Q: What does r2SCAN+rVV10 give for the etch step (*Ge)(*GeH)2GeH + HF(g) → (*Ge)(*GeH)GeHF + *GeH2 (HF breaking the Ge-Ge chain bond) on H-covered Ge(110) with one adatom bound to each topmost Ge (periodic slab with a lateral area of 1.36 nm²)?
A: The Ge-F distance at the transition state (a bond that the reaction forms) is 2.07 Å, the Ge-H distance at the transition state (a bond that the reaction forms) is 1.85 Å, the scissile F–H bond length in the transition structure is 1.09 Å, the TS bond distance of the Ge–Ge bond cleaved in the reaction is 3.20 Å and the lower bound on the wavenumber of the unstable (imaginary) mode at the TS is 409 cm-1.